Computed values

| Formula | Space group | experiment | Theory | Result |
|---|---|---|---|---|
| LaTa2O5N | P4/mmm | - | DFT-r2SCAN | volume 13.9 Å³/atom |
| monoclinic zirconium selenite | No. 4 | Zr(SeO3)2 (phase not stated): density 4.3 g/cm³ | r2SCAN+rVV10 | density 4.25 g/cm³; cohesive energy 4.97 eV/atom |
| orthorhombic MgAl3SiP5 (510) surface | No. 20 | - | r2SCAN+rVV10 | surface energy 1.09 J/m2 |
| tetragonal Ni3ZnAl2 | No. 123 | - | DFT-r2SCAN | volume 11.7 Å³/atom |